{"compound": "In3AsSb2", "space_group": "Imm2", "system": "-0.75% uniaxial strain along [100]", "method": "GGA-PBEsol", "energy relative to the unstrained cell [meV/atom]": 0.370, "uniaxial stress, positive in tension [GPa]": -0.461}
{"compound": "TaNbC2", "space_group": "#174", "system": "-2.4% isotropic strain within the (0001) plane", "method": "CHGNet 0.3.0 (machine-learned potential)", "energy relative to the unstrained cell [meV/atom]": 19.85, "mean in-plane stress, positive in tension [GPa]": -10.22}